Computed values

Ni2MnBr6 (space group P-31m) was studied in r2SCAN+U (remark: the magnetic order is undecided), where its magnetic moment equals 0.00 μ_B/atom.